Si, Pt$_{\mathrm{Si}}$-Al$_{\mathrm{Si}}$ complex, charge 0, spin 1/2, about C1 symmetry, nucleus: Si with 4 Si at 2.35 to 2.36 Å, 3.77 Å from the atom with the most spin by PBEsol on HSE06 geometries => Voronoi atomic spin population ρ 0.029 electrons